compound & space group & system & expt. & method & remark & result \\
\hline
HfVCoSi2 & I-4m2 & - & - & GGA-PBEsol & - & density of states within about 0.2 eV of the Fermi energy 1.009 states/eV per atom; spin polarisation near the Fermi level 16.50 %; highest spin moment of any atom 1.438 μB; local orbital moment on the most magnetic species -0.031 μB \\
RuSe$_4$ & C2/m & - & - & PET-OMat-S (machine-learned potential) & - & formation energy -0.16 eV per atom \\
Rh & Fm$\bar{3}$m & uniaxial [110] strain of +2% & - & r2SCAN meta-GGA & - & density of states within about 0.2 eV of the Fermi energy 1.293 states/eV per atom; average electron speed at the Fermi level 6.158 10⁵ m/s; E$_{strain}$ 7.150 meV per atom; uniaxial stress σ (positive in tension) 7.888 GPa \\
Cu$_4$Pt$_5$Mo & P4/mmm & (001)-plane biaxial strain: -1% & - & SOGGA & - & calculated band gap 0.00 eV \\
GaSF & P3m1 & at 2 GPa & - & DD-r²SCANH & - & calculated band gap 5.75 eV \\
VTa$_2$N$_3$ & P$\bar{6}$ & - & - & GGA-PBEsol & - & density of states within about 0.2 eV of the Fermi energy 0.223 states/eV per atom \\
TiPtRu2Si4 & Pm & - & - & LAK & doubtful: it includes the strain energy of another functional's geometry & formation energy -0.57 eV per atom \\
SbTeSe$_4$ & C2/c & (001)-plane biaxial strain: +0.75% & - & rev-vdW-DF2 & - & density of states within about 0.4 eV of the Fermi energy 0.383 states/eV per atom; E$_{strain}$ 0.681 meV per atom; mean in-plane stress (negative in compression) 0.579 GPa \\
AgTaHf & P4/nmm & - & - & PET-OMAD-S (machine-learned potential) & - & elastic stiffness c44 68.77 GPa; ν (Hill average) 0.331; speed of sound (longitudinal, polycrystalline) 3.795 km/s; transverse wave speed c$_T$ in a polycrystalline solid 1.908 km/s; θ$_D$ from the mean sound velocity 241.3 K \\
Ta$_2$Se$_3$ & P2$_1$/m & uniaxial [100] strain of +1.5% & - & PET-OMAD-S (machine-learned potential) & - & V/N 19.5 Å³/atom \\
Eu2O2Te & P-3m1 & - & - & MACE-MPA-0 (machine-learned potential) & - & formation energy -2.47 eV per atom \\
Ag8Co & I4/mmm & - & - & GGA-PBEsol & not the ground state & crystal density 10.58 g/cm³; average nearest-neighbor distance 2.779 Å; lattice parameter along the a axis 8.484 Å; unit cell dimension c 4.020 Å; mean distance between the cobalt site and the 12 closest atoms 2.799 Å \\
TiLa$_3$Sb$_5$ & P6$_3$/mcm & uniaxial [11$\bar{2}$0] strain of -2% & - & PET-OMAD-S (machine-learned potential) & - & E$_{strain}$ 1.979 meV per atom; uniaxial stress σ (positive in tension) -1.275 GPa \\
Ga3Al2P4Bi & R3m & - & - & r2SCAN meta-GGA & - & formation energy -0.42 eV per atom \\
ordered PbZn$_{0.5}$Hg$_{0.5}$Te$_2$ & P2/m & - & - & GGA-PBEsol & - & calculated band gap 0.00 eV \\
CF4 & C2/c & at 8 GPa & - & HSE06+D3 & - & lowest zone-center optical phonon frequency (negative if imaginary) 88.03 cm^-1 \\
Cu$_3$Co$_2$Hf$_3$ & P$\bar{6}$2m & - & - & SevenNet-0 (machine-learned potential) & doubtful: it relaxed to a cell whose proportions differ from the given one's by over 8% & V/N 15.5 Å³/atom \\
MnRbSb & P4/nmm & - & - & DD-RSH-CAM & - & net magnetization 0.00 μ_B/atom \\
ordered TlRbTe$_{0.5}$Se$_{0.5}$ & C2/c & - & - & GGA-PBEsol & - & electron effective mass 0.44 m_0 \\
Ga$_3$As$_2$Se & P$\bar{3}$m1 & - & - & HSE06 hybrid DFT & - & density of states within about 0.2 eV of the Fermi energy 0.246 states/eV per atom \\
NaHSe & P2$_1$/m & - & - & LDA (VWN) & - & calculated minimum direct band gap 2.195 eV \\
6H-ZnS & P6$_3$mc & uniaxial [11$\bar{2}$0] strain of +1.5% & unstrained ZnS (hexagonal (C6v)): electron mass = 0.28 m_e (single crystal) & r2SCAN meta-GGA & - & electron effective mass 0.19 m_0 \\
Zr4TiN5 & R-3m & - & - & PET-OMat-S (machine-learned potential) & - & formation energy -1.78 eV per atom \\
Ge$_3$Te$_4$ & R$\bar{3}$m & at 2 GPa & - & rev-vdW-DF2 & - & V/N 26.4 Å³/atom \\